First-principles data

When Cu1 Ir3 Mn4 Rh4 Si4 (space group P-43m) is calculated with PBEsol, the formation energy is -0.42 eV/atom.
When Al1 C2 Cr2 Zr1 (space group P63/mmc) is calculated with PET-OMat-S (machine-learned potential), the formation energy is -0.33 eV/atom.
When HfNbSnS6 (space group Cm) is calculated with HSE06+D3(BJ) (remark: doubtful: it includes the strain energy of another functional's geometry), the formation energy is -1.15 eV/atom.
When Hf3 Sn1 (space group Pm-3m) is calculated with SCAN, the formation energy is -0.32 eV/atom.